compound & space group & case & method & remark & result \\
\hline
amorphous In-Ga-Zn oxide (In:Ga:Zn = 1:1:2) & - & O atom (bonded to 4 Zn; 2.97 Å from the defect) at an O vacancy holding two H (charge +2; as one H on metal and a hydroxyl; the missing O was bonded to 1 In, 1 Ga and 2 Zn; nearest metals Zn at 2.0 Å, Zn at 2.0 Å, In at 2.2 Å, Ga at 2.4 Å and Zn at 3.4 Å) & DFT-r2SCAN & such values missed their lab check; a learned potential made the glass & ¹⁷O quadrupole coupling C_Q (eQV_zz/h) -0.87 MHz; η$_Q$ 0.32 \\
amorphous In$_2$O$_3$ & - & O atom (bonded to 3 In; 3.41 Å from the defect) at an O vacancy (charge +2; the missing O was bonded to 4 In; nearest metals In at 2.2 Å, In at 2.6 Å, In at 2.7 Å, In at 2.8 Å and In at 3.6 Å) & DFT-r2SCAN & not checked against measurements; a learned potential made the glass; includes a lasting rearrangement of the glass; without the cell's charged background, about 0.2 eV higher per unit of positive charge; with the core hole its sign may differ & initial-state chemical shift of the O 1s binding energy from its mean in the defect-free film -0.26 eV; initial-state O 1s core-level binding energy shift relative to the same atom in the defect-free structure -0.01 eV \\
β-Si3N4(10-10) with 4.5 NH2 and 4.5 NH per nm² & - & band of the rock of CH3 bonded to N (mixed with the antisymmetric N-C stretch of CH3 bonded to N; the 3rd highest in wavenumber of 3 such; 6 modes per cell) at the reacting site after the step N-H* + Hf(NMe2)4 → N-Hf(NMe2)3* + HNMe2, 1.3 nm² cell & rev-vdW-DF2 & such values missed their lab check in r2SCAN+rVV10; the product may have lower forms & mean harmonic wavenumber weighted by IR intensity 1046 cm-1 \\
chlorinated m-HfO$_2$($\bar{1}$11) with 9.2 Cl/nm² & - & reaction Hf(CNCH3)* + CNCH3(g) → Hf(CNCH3)2* at a top Hf atom (originally bonded to 4 O and 3 Cl), 1.31 nm² supercell & RPBE//r2SCAN+rVV10 & not checked against measurements; a state may be metastable; includes the strain of a crowded layer; may include a rearrangement of the surface & reaction energy of the ligand uptake step 0.30 eV \\
cyclo[C(CH$_3$)(SiI$_3$)CHCHCHCH]* → cyclo[C(CH$_3$)(SiI$_2$)CHCHCHCH]* + I* on the Si-terminated ZrSi$_2$(021) surface (axes c < a < b) & - & - & harmonic transition-state theory on RPBE//rev-vdW-DF2 & the reactant is unbound in this method, so this means little & base-10 logarithm of the forward reaction rate constant in s⁻¹ at 200 °C 8.8; base-10 logarithm of the forward reaction rate constant in s⁻¹ at 300 °C 9.5; base-10 logarithm of the forward reaction rate constant in s⁻¹ at 400 °C 10.0 \\
reaction Rh(C2H4)2(acac)* → Rh(CH3C(O)CHC(CH2)O)(C2H4)2* + H* on Rh(111) precovered with 7.6 CO per nm² & - & 1.57 nm² cell, acac: acetylacetonate & r2SCAN+rVV10//rev-vdW-DF2 & the same calculation in rev-vdW-DF2 missed its lab check on clean surfaces' barriers; the slab's lower magnetic state isn't used & barrier height from the adsorbed reactant to the transition state 0.59 eV; change in apparent activation energy relative to the clean surface, both measured from the gas phase 0.74 eV \\
amorphous indium gallium zinc oxide with an atomic ratio of In:Ga:Zn = 3:1:1 & - & O atom (bonded to 2 In and 2 Zn; 2.85 Å from the defect) at an O vacancy (charge 0; the missing O was bonded to 1 In and 2 Ga; nearest metals In at 1.5 Å, Ga at 1.6 Å, Ga at 2.4 Å, Zn at 2.7 Å and In at 3.4 Å) & HSE06 on r2SCAN geometries & such values missed their lab check; a learned potential made the glass & ¹⁷O quadrupole coupling C_Q (eQV_zz/h) 2.94 MHz \\
tetragonal (P42/nmc) HfO2 with Cr on 12.5% of the cation sites and compensating vacancies on 3.12% of the O sites & - & stress-free, one quasi-random Hf28Cr4O62 cell & r2SCAN+rVV10 & this method missed its lab check; the tetragonal cell is distorted, and is tetragonal only on average & total energy difference with respect to the polar Pca2_1 polymorph -1.5 meV per formula unit \\
CuAu & P4/mmm & (110) surface plane, L10 structure, 17.1 Å slab, with a stepped cut in a cell of 2.84 × 7.18 Å, for the outermost Cu atom & DFT-r2SCAN & - & net Bader charge 0.24 e; nearest-neighbor Cu-Cu distance 2.418 Å \\
one Mg atom adsorbed on a monolayer of h-BN & - & - & rev-vdW-DF2 & the same calculation in r2SCAN+rVV10 missed its lab check on barriers; a barrier under about 0.01 eV isn't resolved & E$_a$ for hopping along the fast-diffusion direction 0.000 eV \\
zinc-blende SiGe & F$\bar{4}$3m & Si-site Au (Au$_{Si}$), an ordered alloy, charge +1, spin 1, about C1 symmetry, nucleus: Si with 4 Ge at 2.39 to 2.40 Å, 3.96 Å from the atom with the most spin & DD-PBE0 on HSE06 geometries & the ground state is unsure; the isotropic part lacks core polarization & isotropic ²⁹Si hyperfine parameter A$_{iso}$ -4.06 MHz; anisotropic ²⁹Si hyperfine constant b (A∥ = a + 2b) -1.97 MHz \\
zinc-blende InSb & F-43m & Ag on In's site & r2SCAN+rVV10 & the spin is unsure & number of singly occupied orbitals in the 0 charge state 0.0; number of singly occupied orbitals in the -1 charge state 1; number of singly occupied orbitals in the -2 charge state 0.0; Ag local moment for q = -1 (PAW sphere) 0.05 μB \\
amorphous indium gallium zinc oxide with an atomic ratio of In:Ga:Zn = 10:1:1 & - & In atom (bonded to 5 O; 3.65 Å from the defect) at interstitial H (charge +1; as a hydroxyl; nearest metals In at 2.8 Å, Zn at 2.8 Å, In at 2.9 Å, Ga at 3.4 Å and In at 3.7 Å) & DFT-r2SCAN & such values missed their lab check, which had only other elements; a learned potential made the glass; includes a lasting rearrangement of the glass & ¹¹⁵In NMR quadrupolar coupling parameter C_Q -154 MHz; η$_Q$ 0.75 \\
bare (0001) surface of θ-TaN ending in an Ta layer & - & ordered monolayer of the phosphonic acid C8H19O3P (R-PO(OH)2 → RPO3H* + ½ H2, R = octyl), 1-molecule cell, 3.36 molecules/nm² & BEEF-vdW on rev-vdW-DF2 geometries & this kind of calculation missed its lab check; such changes were mostly too negative; a packing that reacted further is lower, so the layer may not last & work function change upon coating -2.93 eV \\
GaMe3 adsorbed on AlN(0001), with three F for every four top Al atoms & - & non-dissociative adsorption, θ = 1.00 nm⁻² & r2SCAN+rVV10 in VASP & not checked against measurements; the slab has an unscreened polarization field; at best metastable, as a reacted form is lower in r2SCAN+rVV10; a bond of the surface opens & adsorption energy, negative when adsorption is favourable -2.52 eV \\
hydrogen interstitial (H_i) in low-density amorphous InGaZnO$_4$, density 5.24 g/cc & - & realization no. 5 of the 168-atom cell & HSE06 (relaxed in HSE06) + transition-state theory with r2SCAN prefactors & a learned potential made the glass; the activation energy is too high, to judge by measurements & log₁₀ D$_{eff}$ (cm² s⁻¹) at 100 °C, accounting for trapping in charge state -1, with the Fermi level at the conduction-band minimum -14.7; log₁₀ D$_{eff}$ (cm² s⁻¹) at 200 °C, accounting for trapping in charge state -1, with the Fermi level at the conduction-band minimum -12.0; log₁₀ D$_{eff}$ (cm² s⁻¹) at 300 °C, accounting for trapping in charge state -1, with the Fermi level at the conduction-band minimum -10.3; log₁₀ D$_{eff}$ (cm² s⁻¹) at 400 °C, accounting for trapping in charge state -1, with the Fermi level at the conduction-band minimum -9.1 \\